## an N vacancy with added 2 H near the interface of Al2O3 on GaN(0001), 1.5 Å into the GaN from interface 1, the Ga face, (0001), of GaN against Al2O3
TASK results
remark: one site in one model; one charge is only metastable; the same calculation in HSE06 missed its lab check
-1/-2 CTL relative to the GaN VBM: 3.76 eV

## bare hexagonal La2O3(0001), N atom (bonded to 2 C and Hf, and to La of the surface; one of 3 alike) of intact adsorbed HfCp(NMe2)3, coverage 0.83 per nm²
r²SCAN ΔSCF on r²SCAN+rVV10 geometries results
remark: its lab check passed, but had no case like this; a little less sure, as it converged slowly
EB(N 1s) (adsorbate-free surface E_vac = 0, calibrated to one experimental line): 402.45 eV

## O vacancy near an interface of the HfO2/SiO2/Si(110) stack, Si-coordinated site (CN = 2) in a-SiO2, d = 1.9 Å from interface 1, upper Si(110) face in contact with SiO2
DFT-HSE06 results
remark: one site in one model; this method missed its lab check
one third of the trace of the 29Si hyperfine tensor A, atom with the most spin, charge state +1: -978.5 MHz

## 4H-SiC, vanadium at the Si position adjacent to Sc at the Si position, energetically preferred configuration in each charge state
HSEsol results
remark: not checked against measurements
algebraically smallest eigenvalue of Pij, the elastic dipole tensor, in the 0 charge state (positive if the crystal expands): 9.6 eV
intermediate eigenvalue of the elastic dipole tensor in charge state 0 (positive for lattice expansion): 18.3 eV
maximum eigenvalue of the elastic dipole tensor Pij for q = 0 (positive = expansive): 20.2 eV

## a-InGaZnO (In:Ga:Zn = 2:3:1), O atom (neighbours Ga at 1.76 Å (which has 3 O), In at 2.06 Å (6 O), Zn at 2.17 Å (5 O); 3.11 Å from the defect) at an O vacancy (charge +2; the missing O was bonded to 2 In and 2 Ga; nearest metals Ga at 2.4 Å, In at 2.5 Å, Ga at 2.6 Å, In at 2.9 Å and In at 3.6 Å)
HSE06 ΔSCF on r²SCAN geometries results
remark: not checked against measurements; a learned potential made the glass; without the cell's charged background, about 0.2 eV higher per unit of positive charge
EB(O 1s) − ⟨EB(O 1s, defect-free film)⟩: 0.13 eV

## Ni2Si [Pnma], Br hopping between interstitial positions, resting configuration: Br substituting for Si, displaced Si atom pushed off its site, minimum-diffusivity direction [010]
PBEsol + harmonic transition-state theory on rescaled r²SCAN geometries and vibrations results
remark: not checked against measurements; the whole cell distorts with the interstitial, so it may depend much on the cell's size; the small cell strains the interstitial, raising its energy; the small cell strains the saddle, raising its energy; the whole cell distorts at a saddle, so it may depend much on the cell's size; one saddle of the network is mostly a move of host atoms, with an assumed prefactor; an unconverged hop may be higher; a lower path may have been missed; most of the impurity would be trapped at vacancies, so a measured diffusivity would be lower
log₁₀[D(100 °C)/(m² s⁻¹)]: -19.1
log₁₀[D(400 °C)/(m² s⁻¹)]: -13.9
log₁₀[D(800 °C)/(m² s⁻¹)]: -11.6
diffusion activation energy Q (from the slope of the Arrhenius plot at 400 °C): 0.85 eV
base-10 logarithm of the Arrhenius prefactor for diffusion in m²/s at 400 °C: -7.6

## bare bixbyite Y2O3(111), surface O atom (bonded to H and 3 Y; 0.2 Å above the adsorbate-free surface's top heavy atom) beside reacted MeOH (split into CH3O (on Y) and H (on O)), coverage 0.52 per nm²
r²SCAN ΔSCF on r²SCAN+rVV10 geometries results
remark: its lab check passed, but had no case like this; other products may be lower
EB(O 1s) (adsorbate-free surface E_vac = 0, calibrated to one experimental line): 536.50 eV
ΔBE(O 1s) vs. the substrate peak: 2.69 eV
O 1s core-level shift excluding final-state screening, relative to the same line of the substrate: 1.31 eV
core-hole screening contribution to the O 1s BE shift relative to the substrate signal: 1.38 eV

## In-Ga-O in the amorphous phase (In:Ga at. ratio 2:1), Ga atom (neighbours O at 1.87, 1.88, 1.89 and 1.89 Å; nearest metal In at 2.90 Å; 2.15 Å from the defect) at an O vacancy (charge +2; the missing O was bonded to 1 In and 2 Ga; nearest metals Ga at 2.1 Å, Ga at 2.2 Å, In at 2.3 Å, Ga at 3.2 Å and In at 3.5 Å)
LAK ΔSCF on r²SCAN geometries results
remark: not checked against measurements; a learned potential made the glass; without the cell's charged background, about 0.2 eV higher per unit of positive charge
EB(Ga 2p) − ⟨EB(Ga 2p, defect-free film)⟩: 0.24 eV

## zinc-blende InP, vacancy-C pair (VP–CP), charge state +2, Cs symmetry
RPBE at r²SCAN's lattice results
⟨d(C–In)⟩ (defect C, 3 neighbors, 64-site cell, 1 k-point): 2.206 Å

## amorphous In-Ga oxide (In:Ga = 1:5), O atom (bonded to 3 Ga; 2.60 Å from the defect) at interstitial H (charge +1; as a hydroxyl; nearest metals Ga at 2.3 Å, In at 2.6 Å, Ga at 2.7 Å, In at 2.9 Å and In at 2.9 Å)
HSE06 on r²SCAN geometries results
remark: such values missed their lab check; a learned potential made the glass
¹⁷O quadrupolar coupling constant C_Q: 5.76 MHz

## homogeneous gas reaction in which Ta(CH3O)5 and AlCl3 swap ligands to yield Ta(CH3O)4Cl and Al(CH3O)Cl2
transition-state theory with Eckart tunneling on PBE0-D3(BJ)//ωB97X-D3(BJ) results
remark: not checked against measurements; in ωB97M-V at 300 °C it's limited by collisions, so only an upper bound; overstated, as the saddle lies below the reactants; the pair may be trapped as a complex
base-10 logarithm of the limiting high-pressure rate constant k∞ in cm³ molecule⁻¹ s⁻¹ at 100 °C: -9.6
base-10 logarithm of the limiting high-pressure rate constant k∞ in cm³ molecule⁻¹ s⁻¹ at 200 °C: -9.6
base-10 logarithm of the limiting high-pressure rate constant k∞ in cm³ molecule⁻¹ s⁻¹ at 300 °C: -9.6
base-10 logarithm of the limiting high-pressure rate constant k∞ in cm³ molecule⁻¹ s⁻¹ at 400 °C: -9.5

## amorphous HfO2 on amorphous Al2O3, Hf atom (bonded to 8 O at 2.06 to 2.54 Å; 2.7 Å from the defect's centre; 3.0 Å into the amorphous HfO2 from the interface) at interstitial H (charge +1; 1.9 Å into the amorphous HfO2 from the interface) in a stack
r²SCAN ΔSCF on HSE06 geometries results
remark: atoms' shifts narrowly missed their lab check; one small model of the interface; includes a wider rearrangement of the stack; the frozen core made Hf's shifts 21% too large in test molecules
ΔEB(Hf 4f) relative to the same atom in the defect-free system: 0.44 eV

## reactant complex of the gas-phase abstraction Rh(EtCp)(CO)2 + F → Rh(cyclo[C(CHCH3)CHCHCHCH])(CO)2 + HF, total electron spin 1/2
PBE0-D3(BJ)//ωB97X-D3(BJ) results
remark: not checked against measurements
ΔH(298 K) relative to separated reactants: -180.7 kJ mol⁻¹

## cubic Sc2O3 [Ia-3], N on O's site next to a vacancy of Sc, charge +2, on the Sc site with 6 O at 2.08 to 2.16 Å
DFT-r2SCAN results
q_Bader(O) for one atom 1.9 Å from the defect center: -0.76 e
q_Bader(O) for one atom 2.0 Å from the defect center: -0.75 e
q_Bader(O) for one atom 2.4 Å from the defect center: -1.33 e
q_Bader(O) for one atom 2.5 Å from the defect center: -1.33 e
q_Bader(Sc) for one atom 3.0 Å from the defect center: 2.04 e
q_Bader(O) for one atom 3.1 Å from the defect center: -1.39 e

## substitutional H on an O site in amorphous indium niobium oxide (In/Nb = 5/1), mean across sites
DD-PBE0 results
remark: a learned potential made the glass; not checked against measurements; single trapped electrons weren't searched, and may be lower in hybrids; some of its traps are shallow in r2SCAN, and may ionise in a larger cell
(1−/1+) thermodynamic transition level below the conduction band edge: -0.42 eV
Ec − E(+1/-1), both charge states taken after any downhill hop: -0.65 eV

## zircon (ZrSiO4), Pb at the Si position (PbSi)
DFT-HSE06 results
remark: this charge state isn't settled
minimum Pb–O interatomic distance in charge state +4: 1.95 Å
Pb dopant offset from the lattice site at q = +4: 1.64 Å
minimum Pb–O interatomic distance in charge state +3: 1.93 Å
Pb dopant offset from the lattice site at q = +3: 1.37 Å
minimum Pb–O interatomic distance in charge state 0: 1.95 Å
Pb dopant offset from the lattice site at q = 0: 0.07 Å

## clean Cu(110), Mo atom (in Cl4Mo; bonded to 4 Cl, and to 5 Cu of the surface) of the adsorbed product of the step MoCl5 → MoCl4* + Cl*, at a coverage of 0.93/nm²
RPBE ΔSCF on r²SCAN+rVV10 geometries results
remark: not checked against measurements; the product may have lower forms; about the mean of a spin-split line; less sure for a transition metal in a compound
vacuum-referenced Mo 3d5/2 binding-energy shift from Mo bonded to 6 C in gas-phase molybdenum hexacarbonyl (using the adsorbate-free surface's work function): -2.39 eV

## wurtzite AlN, vacancy-Y pair (VAl–YAl), charge -1, spin 1, about Cs symmetry, nucleus: Al with 4 N at 1.86 to 1.90 Å, 1.86 Å from the atom with the most spin, mean of 2 alike
DFT-HSE06 results
remark: the isotropic part lacks core polarization
principal ²⁷Al hyperfine coupling of smallest magnitude: -12.4 MHz
²⁷Al principal hyperfine constant Aii (middle in magnitude): -14.0 MHz
largest-magnitude principal component of A(²⁷Al): -14.2 MHz

## gas-phase protolysis TiCpCl3 + HCl → TiCl4 + CpH
ωB97X-D3(BJ) results
ΔS‡ (298 K, 1 bar, singlet path, vs. separated reactants): -155.0 J/(mol K)
ZPE contribution to ΔH‡ relative to the separated reactants on the singlet surface: -8.2 kJ mol⁻¹

## monoclinic ZrO2(-111) hydroxylated to 4.5 bridged OH groups/nm², Cl atom (bonded to Si, and to Zr of the surface; accepting an H bond from O) of intact adsorbed SiH2Cl2, at a coverage of 0.75/nm²
r²SCAN ΔSCF on r²SCAN+rVV10 geometries results
remark: its lab check passed, but had no case like this; at best metastable, as a reacted form is lower; a bond of the surface opens
EB(Cl 2p3/2) (adsorbate-free surface E_vac = 0, calibrated to one experimental line): 203.10 eV

## interstitial H in amorphous In-Si oxide (In:Si = 5:1), 155-atom sample no. 4, Fermi level at the conduction band minimum, against ½H2
DFT-r2SCAN results
remark: a learned potential made the glass; not checked against measurements
defect formation energy at the lowest-energy site, q = +1: -1.46 eV
formation energy at the most stable site in charge state -1 (hydride only at charge -1): 0.97 eV

## gas-phase protolysis Cu(P(CH3)3)Cp + HCl → Cu(P(CH3)3)Cl + CpH
ωB97M-V//ωB97X-D3(BJ) results
remark: this method missed its lab check on transition metals' reaction enthalpies
ΔH_rxn at 298 K: -50.5 kJ mol⁻¹
reaction Gibbs energy ΔrG at 100 °C and 1 bar: -57.2 kJ mol⁻¹
reaction Gibbs energy ΔrG at 200 °C and 1 bar: -59.1 kJ mol⁻¹
reaction Gibbs energy ΔrG at 300 °C and 1 bar: -60.9 kJ mol⁻¹
reaction Gibbs energy ΔrG at 400 °C and 1 bar: -62.5 kJ mol⁻¹

## MoN [Pnma], C migration by the interstitial mechanism, at rest C takes a site of N and pushes that atom out, at the highest saddle for diffusion within the (100) plane, C next to 2 N
DFT-r2SCAN results
d_min(C-N): 1.43 Å
distance between the C atom and the closest Mo site of the perfect lattice: 1.38 Å
jump length λ of the carbon atom: 1.81 Å

## reactant complex of the gas-phase ligand exchange TaCp(CO)4 + Al(CH3)3 → Ta(CH3)(CO)4 + Al(CH3)2Cp, singlet state
ωB97X-D3(BJ) results
d(Ta–C) for the bond broken by the reaction: 2.38 Å
Mayer bond index of the Ta-C bond that the reaction cleaves: 1.95
d(Al–C) for the bond broken by the reaction: 1.97 Å
Mayer bond index of the Al-C bond that the reaction cleaves: 1.04
Ta–C distance (bond formed in the reaction): 4.63 Å
Mayer bond order for the tantalum–carbon bond established in the course of the reaction: 0.00

## single Ca atom on Se-deficient freestanding monolayer 1T-PtSe2, one Se atom removed from the top surface, deposited from above, final relaxed position, 47 atoms in the periodic sheet
HSE06+rVV10 on r²SCAN+rVV10 geometries results
absolute HOMO level on the vacuum scale, atom side: -5.30 eV
LUMO energy referenced to vacuum at the atom-bearing face: -4.35 eV

## Ga-Zn-O in the amorphous phase (Ga:Zn at. ratio 2:1), Zn atom (neighbours O at 1.85, 1.93, 2.05 and 2.09 Å; nearest metal Ga at 2.68 Å), quenched sample no. 8, free of defects
r²SCAN ΔSCF results
remark: not checked against measurements; a learned potential made the glass
EB(Zn 2p) − ⟨EB(Zn 2p, defect-free film)⟩: -0.18 eV

## amorphous InGaZnO4 bearing 6.9 OH groups per square nanometer, Ta atom (in C6H19N3OTa; bonded to O and 3 N, and to 2 O of the surface) of the adsorbed product of the step O-Ta(NMe2)4* + H2O → O-Ta(NMe2)3(OH)* + HNMe2 (earlier: Ta(NMe2)5 binds at O-H and loses NMe2 as HNMe2), at a coverage of 0.86/nm²
r²SCAN+rVV10 results
remark: one small patch, and a learned potential made the glass; the surface is metastable, as it has a lower form; the product may have lower forms
length of the Ta–O bond: 1.95 Å
shortest Ta–N bond length: 2.00 Å
longest Ta–N bond: 2.43 Å
closest Ta–O contact distance to the surface: 2.00 Å
maximum bond length r_max(Ta–O_surf): 2.04 Å
height h above the top non-H atom of the adsorbate-free slab: 1.0 Å

## *(CH3)2NNH2 → *CH3N(CH2)NH2 + *H on Rh(111) predosed with chlorine to 6.0 atoms nm⁻², slab cell with a surface area of 1.01 nm²
harmonic transition-state theory on RPBE//rev-vdW-DF2 results
remark: any barrier to entering the layer is left out; may be too fast, as any rise to the separated fragments isn't counted
log10 of the reactive sticking coefficient at 300 °C, neglecting site blocking by the layer: -12.9

## rutile GeO2, F-Al pair (FO–AlGe), charge 0, atom: O with 2 Ge at 1.86 to 1.87 Å and 1 Al at 1.87 Å, 1.9 Å from the defect
PBEsol ΔSCF on r²SCAN geometries results
remark: such values missed their lab check
O 1s core-level binding energy shift from the defect-free crystal: -0.37 eV

## In-Ga-O in the amorphous phase (In:Ga at. ratio 1:2), O atom (neighbours Ga at 1.89 Å (which has 5 O), Ga at 1.91 Å (5 O), In at 2.11 Å (5 O)), defect-free quenched configuration #5, spectral broadening 1 eV, measured ZnO peak used as the energy calibration standard
LAK with a full core hole on r²SCAN geometries results
remark: not checked against measurements; a learned potential made the glass
X-ray absorption cross-section σ at O K-edge peak 1 of 2: 0.93 Mb
oxygen K-edge photoabsorption cross section at peak 2 of 2: 0.80 Mb

## clean Mo(110), surface Mo atom (bonded to 10 Mo, and to O and S of the adsorbate; 0.1 Å above the adsorbate-free surface's top heavy atom; one of 2 alike) beside reacted SO2 (split into 2 × O (on Mo) and S (on Mo)), at a coverage of 0.89/nm²
RPBE ΔSCF on r²SCAN+rVV10 geometries results
remark: other products may be lower
EB(Mo 3d5/2) (EF = 0, calibrated to one experimental line): 227.99 eV
ΔBE(Mo 3d5/2) vs. the substrate peak: 0.09 eV

## the gas-phase dissociation Hf(OMe)4(SMe2) → Hf(OMe)3(SMe2) + OCH3
ωB97M-V//ωB97X-D3(BJ) results
remark: not checked against measurements
bond dissociation energy (BDE) at 0 K: 5.13 eV